Simulation summary

According to DFT-HSE06, C12H14AgF6N6Sb (C2/c) has a calculated minimum direct band gap of 3.13 eV, a calculated SOC-corrected band gap of 3.11 eV and a calculated minimum vertical band gap in the presence of SOC of 3.13 eV.
At the r2SCAN+U level, GdFe$_3$B$_4$O$_{12}$ (P3$_1$21, #152) shows a ΔE$_{hull}$ of 9 meV/atom and a mass density of 4.64 g/cm³.
At the r2SCAN+rVV10 level, La$_2$CaP$_2$ (P4/mbm, #127) shows a reflectivity at 450 nm of 34 %, a reflectivity at 550 nm of 32 %, a reflectivity at 633 nm of 34 % and a reflectivity at 650 nm of 34 %.
At the DFT-r2SCAN level, AuNb$_4$C$_2$S (P$\bar{6}$m2, #187) shows an average atomic basin volume of niobium from Bader analysis of 12.5 Å3, an average atomic basin volume of gold from Bader analysis of 23.7 Å3, an average atomic basin volume of carbon from Bader analysis of 11.6 Å3 and an average atomic basin volume of sulfur from Bader analysis of 18.2 Å3.
At the DFT-r2SCAN level, Rb3ScCr2S6 (C2/m) shows an occupied S 3p band center relative to the valence band maximum of -2.18 eV.
According to DFT-r2SCAN, La3IrAu (Cmcm) has a resistivity–mean free path product along the worst axis of 28.5 ×10⁻¹⁶ Ω m².
According to r2SCAN+rVV10, hydrodresserite (BaAl$_2$(CO$_3$)$_2$(OH)$_4$·3H$_2$O) has an average QTAIM charge of Ba of 1.69 e, an average QTAIM charge of Al of 2.60 e, an average QTAIM charge of H of 0.63 e, an average QTAIM charge of C of 2.37 e and an average QTAIM charge of O of -1.38 e.
At the GW (G0W0 from r2SCAN) level, Sr2CaO3 (Fddd) shows a calculated minimum direct band gap of 5.83 eV, a VBM quasiparticle weight Z of 0.77, a quasi-particle pole strength at the conduction band bottom of 0.85, a calculated SOC-corrected band gap of 5.81 eV and a calculated minimum vertical band gap in the presence of SOC of 5.81 eV.
According to DFT-r2SCAN, CoCaP (C2/m, #12) has an absorptive part of the interband relative permittivity at 0.5 eV of 15, an absorptive part of the interband relative permittivity at 0.75 eV of 31, an absorptive part of the interband relative permittivity at 1 eV of 30, an absorptive part of the interband relative permittivity at 1.25 eV of 21, an absorptive part of the interband relative permittivity at 1.5 eV of 18 and an absorptive part of the interband relative permittivity at 2 eV of 12.
At the r2SCAN+rVV10 level, SrRb$_2$CsCl$_5$ (Immm, #71) shows a ΔE$_{hull}$ of 58 meV/atom, a crystal binding energy relative to isolated atoms of 3.68 eV per atom and a mass density of 2.85 g/cm³.
According to r2SCAN+U, Mn2ScO5 (Pbam) has an effective hole mass parallel to a of 1.5 m_0, a m$_h$* (∥ b) of 2.7 m_0 and a hole effective mass along the c axis of 17 m_0.
At the DFT-r2SCAN level, Sc4Ru2PdCu (R-3m) shows an E$_{form}$ of -0.64 eV per atom.